[PBE+D3(BJ)] titanium tetrachloride (TiCl4) (space group P2/c, monoclinic): shortest bond length from Cl to its first coordination sphere = 2.188 angstrom, longest center-to-vertex distance in the Cl coordination polyhedron = 2.571 angstrom